DFT results

Formula & Space group & Case & Functional & H–Zn interatomic distance (3 closest Zn neighbours) [Å] & Spring constant along the H–Zn axis for each of the 3 nearest Zn atoms [eV/Å²] & d_NN(H–Ga) [Å] & Radial force constant of the shortest H–Ga pair [eV/Å²] \\
\hline
indium gallium zinc oxide & R3m & H incorporated on the O sublattice, ordered configuration, O site with Ga_1Zn_3 coordination, +1 charge state & hybrid DFT (HSE06) & 1.92 & -0.1 & 2.66 & -0.5 \\